V_O–2F complex near the interface of a-HfO₂ on a-In₂O₃, in the amorphous HfO₂, 2.0 Å away from interface 1 | r²SCAN (remark: one site in one model; a lower structure may be missing; not checked against measurements) | binding energy (positive if bound) relative to 2 separate atoms of interstitial F 5.1 Å into the amorphous HfO₂, Fermi level at the VBM of amorphous In₂O₃: 3.54 eV | BE (positive if bound) vs. 2 separate interstitial F 5.1 Å into a-HfO₂, E_F at the a-In₂O₃ gap centre: 3.28 eV | binding energy, positive = bound, referenced to 2 separate F interstitial atoms 5.1 Å into the amorphous HfO₂, at E_F = E_C(a-In₂O₃): 3.28 eV